Calculated properties

When monoclinic Ge2BiIn3Te8 [Pm] is calculated with LDA (remark: doubtful: it includes the strain energy of another functional's geometry), the formation energy is -0.18 eV/atom.